DFT results

When a surface Zr atom (bonded to 6 O, and to As of the adsorbate; 1.6 Å below the adsorbate-free surface's top heavy atom) beside intact adsorbed AsH3 on hydroxylated monoclinic ZrO2(-111) surface (4.5 bridging OH/nm²) (at a coverage of 0.75/nm²) is calculated with r2SCAN ΔSCF on r2SCAN+rVV10 geometries (remark: its lab check passed, but had no case like this; less sure for a transition metal in a compound), the Zr 3d5/2 binding energy shift relative to the substrate peak is -0.26 eV, the Zr 3d5/2 core-level shift excluding final-state screening, relative to the same line of the substrate is -0.33 eV and the final-state (screening) contribution to the Zr 3d5/2 binding energy shift from the substrate line is 0.07 eV.